| Compound | Space group | Method | Result |
|---|---|---|---|
| NbTiCP | P63mc | r²SCAN | unscreened free-electron (Drude) plasma energy 2.73 eV; first (lowest) plasmon energy 21.26 eV; opaque-surface solar absorptance α_sol 45 %; visible light transmission (VLT) through a 10 nm film 24 %; hyperbolic spectral bandwidth Δ(ħω) 0.00 eV; absorptive part ε2 of the interband dielectric function averaged from 800 to 2500 nm 40 |
| BiSn3Pd12 | P4/mmm | r²SCAN | unscreened free-electron (Drude) plasma energy 2.59 eV; minimum unscreened ħω_p over polarizations 2.25 eV; Q_LSP (−ε′/ε″) at 633 nm 0.28; opaque-surface solar absorptance α_sol 35 %; visible light transmission (VLT) through a 10 nm film 15 %; hyperbolic spectral bandwidth Δ(ħω) 0.00 eV |
| Al2Pt2HfMg | P-3m1 | r²SCAN | unscreened free-electron (Drude) plasma energy 5.51 eV; minimum unscreened ħω_p over polarizations 5.36 eV; first (lowest) plasmon energy 15.82 eV; opaque-surface solar absorptance α_sol 39 %; visible light transmission (VLT) through a 10 nm film 28 %; hyperbolic spectral bandwidth Δ(ħω) 0.00 eV |
| PdZr5 | Cmmm | r²SCAN | unscreened free-electron (Drude) plasma energy 3.66 eV; minimum unscreened ħω_p over polarizations 2.93 eV; first (lowest) plasmon energy 16.28 eV; Q_LSP (−ε′/ε″) at 633 nm 0.42; opaque-surface solar absorptance α_sol 35 %; visible light transmission (VLT) through a 10 nm film 25 % |
| NdPdGe2 | Cmcm | r²SCAN | unscreened free-electron (Drude) plasma energy 4.59 eV; minimum unscreened ħω_p over polarizations 3.31 eV; first (lowest) plasmon energy 15.38 eV; opaque-surface solar absorptance α_sol 42 %; visible light transmission (VLT) through a 10 nm film 27 %; hyperbolic spectral bandwidth Δ(ħω) 0.00 eV |
| Mg2Ag8In | Imm2 | r²SCAN | unscreened free-electron (Drude) plasma energy 6.87 eV; first (lowest) plasmon energy 7.33 eV; Q_LSP (−ε′/ε″) at 633 nm 3.1; opaque-surface solar absorptance α_sol 16 %; visible light transmission (VLT) through a 10 nm film 42 %; hyperbolic spectral bandwidth Δ(ħω) 0.00 eV |
| Ga3PdSc4 | P4/mmm | r²SCAN | unscreened free-electron (Drude) plasma energy 3.34 eV; minimum unscreened ħω_p over polarizations 2.34 eV; first (lowest) plasmon energy 13.76 eV; Q_LSP (−ε′/ε″) at 633 nm 0.05; opaque-surface solar absorptance α_sol 42 %; visible light transmission (VLT) through a 10 nm film 22 % |
| Ga4Pt3Y | P4/mmm | r²SCAN | unscreened free-electron (Drude) plasma energy 6.06 eV; minimum unscreened ħω_p over polarizations 5.17 eV; first (lowest) plasmon energy 15.00 eV; Q_LSP (−ε′/ε″) at 633 nm 1.2; opaque-surface solar absorptance α_sol 30 %; visible light transmission (VLT) through a 10 nm film 41 % |